Computed values

In in place of one Si atom 4.2 Å below the Si-terminated TaSi2(10-12) surface by RPBE on rescaled rev-vdW-DF2 geometries (remark: the same calculation in rev-vdW-DF2 missed its lab check on pure metals) => substitution energy (In taken from gaseous InH3 minus 3/2 H2, Si returned to solid Si) 0.40 eV
amorphous SiO2 with 4.1 OH per nm², etch step (*O)3SiF + H2O(g) → (*O)2SiF(OH) + *OH (H2O breaking the Si-O back bond), at a site where one Si atom starts bonded to F at 1.58, O at 1.60, O at 1.61, O at 1.64 Å, 1.45 nm² cell by ωB97M-V//r2SCAN+rVV10 with a CCSD(T) cluster correction (remark: r2SCAN+rVV10 missed its lab check on barriers; a higher saddle may lie on the way; one patch of a glass that a learned potential made; one site of one small amorphous model; the reference surface relaxed to a lower form; the surface is metastable, as it has a lower form) => activation barrier (from the adsorbed state) 1.48 eV, transition-state energy (relative to the separated reactants) 0.87 eV, reverse barrier 2.13 eV